Simulation summary

monoclinic HfO2 (space group P21/c), Te on O's site, in its lowest form at each charge; r2SCAN meta-GGA (remark: not checked against measurements); (2+/0) defect level above the top of the valence band 2.13 eV; pressure coefficient of the (+2/0) charge transition level with respect to the valence band edge -4 meV/GPa; ∂(E$_{CBM}$ − ε(+2/0))/∂P 9 meV/GPa
wurtzite CdS (space group P63mc), Ta on Cd's site; r2SCAN+rVV10 with HSE06 band edges (remark: spin-orbit coupling matters here, and is left out; less sure for a partly filled d or f shell); (2+/1+) defect level above the top of the valence band 1.46 eV; (2+/1+) defect level below the bottom of the conduction band 0.77 eV
zircon-type HfSiO$_{4}$, B incorporated on the O sublattice (B$_\text{O}$); HSE06 hybrid DFT (remark: an unsure finite-size correction; the host's gap may be too narrow); (5+/3+) defect level above the top of the valence band 2.75 eV; (5+/3+) defect level below the bottom of the conduction band 4.46 eV
Os on Mo's site in free-standing monolayer 2H-MoTe2; dielectric-dependent range-separated hybrid r2SCAN (remark: such values missed their lab check); (0/1-) defect level above the top of the valence band 1.52 eV; (0/1-) defect level below the bottom of the conduction band 0.39 eV; ε(0/-1) vs. vacuum -3.88 eV
ZrO2 (space group P42/nmc), As on O's site; DD-RSH-CAM (remark: this method missed its lab check); (1+/1-) defect level above the top of the valence band 4.29 eV; (1+/1-) defect level below the bottom of the conduction band 2.37 eV
rutile SnO$_{2}$, Ni incorporated on the Sn sublattice (Ni$_\text{Sn}$); HSE06 hybrid DFT (remark: less sure for a partly filled d or f shell; the host's gap may be too narrow; this method missed its lab check); (0/1-) defect level above the top of the valence band 1.26 eV; (0/1-) defect level below the bottom of the conduction band 1.60 eV; (1-/2-) defect level above the top of the valence band 2.00 eV; (1-/2-) defect level below the bottom of the conduction band 0.86 eV
C-type Y$_{2}$O$_{3}$, Mo interstitial defect (Mo$_\text{i}$); G₀W₀@r2SCAN + r2SCAN relaxation energies (remark: a lower state may be missing; less sure for a partly filled d or f shell; the host's gap may be too narrow; not converged with the cell's size; not checked against measurements); (1+/0) defect level above the top of the valence band 4.42 eV
an extra Cu atom in amorphous HfSiO4, mean over cells' lowest sites; DD-PBE0 on r2SCAN geometries (remark: not checked against measurements; a learned potential made the glass); (2+/1+) defect level above the top of the valence band 3.03 eV